First-principles data

| Formula | Symmetry | System | Theory | Remark | Result |
|---|---|---|---|---|---|
| ruthenium (0001) bearing a complete H adlayer in the fcc positions | - | C atom (in a molecule with no bond to the surface; bonded to H and 2 C; one of 5 alike) of intact adsorbed aniline, adsorbate coverage of 0.99 per nm² | r²SCAN ΔSCF on r²SCAN+rVV10 geometries | not checked against measurements | core-level C 1s binding-energy shift (relative to C bonded to H and 2 C in gaseous aniline, a mean over 5 such atoms, after adding the adsorbate-free surface's work function) -1.08 eV; initial-state part of the C 1s shift (relative to C bonded to H and 2 C in gaseous aniline, a mean over 5 such atoms, after adding the adsorbate-free surface's work function) 0.74 eV; final-state (screening) part of the C 1s shift (relative to C bonded to H and 2 C in gaseous aniline, a mean over 5 such atoms, after adding the adsorbate-free surface's work function) -1.82 eV |
| Al7BN8 | Cm | Ni substitutional on Al (Ni_Al), alloy with ordered site occupancy, 4b crystallographic site with 4 adjacent nitrogen atoms, 1.90 Å away on average | HSE06 | - | distance from the Ni atom to its nearest neighbour, N (charge -1) 1.96 Å; displacement of the Ni atom from the lattice site (charge -1) 0.09 Å; distance from the Ni atom to its nearest neighbour, N (charge -2) 2.02 Å; displacement of the Ni atom from the lattice site (charge -2) 0.26 Å; distance from the Ni atom to its nearest neighbour, N (charge -3) 1.94 Å; displacement of the Ni atom from the lattice site (charge -3) 0.61 Å |
| wurtzite OZn | P6_3mc | Cu substitutional on Zn (Cu_Zn), charge state +1, 2 unpaired electrons, free-carrier scattering neglected, defect concentration 1 × 10²⁰ cm⁻³ | HSE06 (partly with r²SCAN force constants) + T-matrix and Boltzmann transport | the same calculation in r2SCAN missed its lab check on dopants that give free carriers; leaves out scattering by the defect's spin or reorientation; the change in the bonds probably reaches beyond the atoms calculated; from a small supercell, whose images affect the defect strongly; the longest shear waves are probably too slow | mean phonon-defect scattering rate from the mass change alone (0.5 THz) 8.6e-06 ns⁻¹; mean phonon-defect scattering rate from the mass change alone (1 THz) 0.00013 ns⁻¹ |
| c-Si | - | substitutional Ag dopant (Ag_Si), charge +1, spin 1, about Cs symmetry, nucleus: Si with 3 Si at 2.33 to 2.35 Å and 1 Ag at 2.49 Å, with the most spin | r²SCAN on HSE06 geometries | the ground state is unsure | net spin on the atom (in its Voronoi cell) 0.297 electrons |
| gaseous Fe(cod) | - | name: (1,5-cyclooctadiene)iron | binary-encounter-Bethe (BEB) theory on Hartree-Fock orbitals with an ωB97M-V threshold | not checked against measurements; spin-contaminated | electron-impact ionization rate coefficient (Maxwellian electrons, kT = 2 eV) 1.7e-15 m³/s; electron-impact ionization rate coefficient (Maxwellian electrons, kT = 3 eV) 8.5e-15 m³/s; electron-impact ionization rate coefficient (Maxwellian electrons, kT = 5 eV) 4e-14 m³/s; electron-impact ionization rate coefficient (Maxwellian electrons, kT = 10 eV) 1.8e-13 m³/s |
| reaction Ni(CH2CHCH2)2* + H* → Ni(CH2CHCH2)* + CH3CHCH2* on Ni-terminated δ-Ni2Si(100) (axes b < a < c) precovered with 7.6 H per nm² | - | in-plane cell area 1.05 nm² | RPBE//rev-vdW-DF2 | the layer rearranges into a higher form than its reference, and a lower one may exist | activation barrier from the separately adsorbed reactants 0.80 eV |
| ZrSiO4 | I41/amd | C on Si's site | DD-RSH-CAM | - | zero phonon line (electron capture at charge +1) 5.16 eV; relaxation energy (electron capture at charge +1) 1.44 eV; mean phonon energy (electron capture at charge +1) 65 meV; lower bound on the Huang Rhys factor (electron capture at charge +1) 22.2; classical barrier to nonradiative capture (electron capture at charge +1) 2.41 eV; emission peak if radiative (electron capture at charge +1) 3.72 eV |
| Nb | Im-3m | substitutional Os dopant (Os_Nb) | optB86b-vdW on r²SCAN geometries | not checked against measurements | solution energy (against bulk Os) -1.13 eV |
| SiO2(101) (α-cristobalite, 4.9 single silanols/nm²) | - | band of the rock of CH3 bonded to N (the 3rd highest in wavenumber of 3 such; 3 modes per cell) at the reacting site after the step O-Mo(NMe2)3* → O-MoH(NMe2)2* + MeN=CH2 (earlier: Mo(NMe2)4 binds at O-H and loses NMe2 as HNMe2), in-plane cell area of 1.6 nm² | PBEsol | not checked against measurements; the product may have lower forms; rough, from few k-points | infrared intensity (per cell, summed over both in-plane directions) 10 km/mol |
| tetragonal (P42/nmc) ZrO2 with La on 6.25% of the cation sites and compensating vacancies on 1.56% of the O sites | - | clamped to the polar phase's (001) plane at 0% biaxial strain, in its own lowest orientation, one quasi-random Zr30La2O63 cell | PBEsol | not checked against measurements | theoretical band gap (counting any defect levels) 3.94 eV |
| bare Rh(111) | - | ordered monolayer of the thiol C11H24S (R-SH → RS* + ½ H2, R = undecyl), 4.6 molecules per nm², 2 per cell | rev-vdW-DF2 | this kind of calculation missed its lab check; such changes were mostly too negative | change in work function on coating -1.73 eV |
| wurtzite GaN | P63mc | As on N's site next to B on Ga's site, charge +1, Cs symmetry, local vibrational mode: the 6th highest of 7, in a phonon gap | r2SCAN | - | share of the mode's kinetic energy (on an N 1.57 Å from the defect's B) 0.24; share of the mode's kinetic energy (on an N 1.58 Å from the defect's B, the higher in share of 2 such) 0.24; share of the mode's kinetic energy (on the defect's B) 0.23; share of the mode's kinetic energy (on an N 1.58 Å from the defect's B, the lower in share of 2 such) 0.04; angle of the motion from the c axis (for the defect's B) 85 degrees |
| 4H-CSi | - | Mg–P defect pair (Mg_Si–P_C), 4H polytype, charge 0, spin 1/2, on the quasi-cubic site of C and the quasi-cubic site of Si, about Cs symmetry, nucleus: Mg with 4 C at 2.03 to 2.53 Å and 1 P at 2.34 Å, part of the defect, 2.13 Å from the atom with the most spin | HSE06 | the isotropic part lacks core polarization | isotropic ²⁵Mg hyperfine coupling a 2.14 MHz; axial ²⁵Mg hyperfine coupling b (A∥ = a + 2b) -3.17 MHz |
| the gas-phase dissociation Ru(CO)2(tBu-dad)⁺ → Ru(CO)(tBu-dad) + CO⁺ | - | tBu-dad: 1,4-di-tert-butyl-1,4-diazabutadiene | ωB97M-V//ωB97X-D3(BJ) | not checked against measurements; a ground state's spin is unsure | dissociation energy at 0 K 10.46 eV |
| Ga-Zn-O in the amorphous phase (Ga:Zn at. ratio 1:1) | - | H atom (of a hydroxyl; nearest O at 0.970 and 2.19 Å; its O has Zn at 1.89 Å (which has 4 O), Zn at 1.98 Å (4 O)) at interstitial H (charge -1; as a hydroxyl; nearest metals Zn at 2.4 Å, Zn at 2.4 Å, Zn at 2.6 Å, Zn at 2.7 Å and Zn at 3.2 Å) | LAK on r²SCAN geometries | such values missed their lab check, which had only other elements; a learned potential made the glass; metals trap two of the electrons; includes a lasting rearrangement of the glass | quadrupole coupling C_Q of ²H 0.286 MHz; field-gradient asymmetry η 0.04 |
| SiO2-covered 4H-SiC(11-20) | - | C atom (bonded to 3 C at 1.56 to 1.57 Å; 0.5 Å from the defect's centre; 6.5 Å into the 4H-SiC from the interface) at a Si vacancy (charge +1; spin moment 1 μB; 6.8 Å into the 4H-SiC from the interface) in a stack | HSE06 ΔSCF | atoms' shifts narrowly missed their lab check; one small model of the interface; the mean of any spin-split line; atoms move off their sites | core-level C 1s binding-energy shift (relative to the mean line inside the 4H-SiC without the defect) 2.61 eV |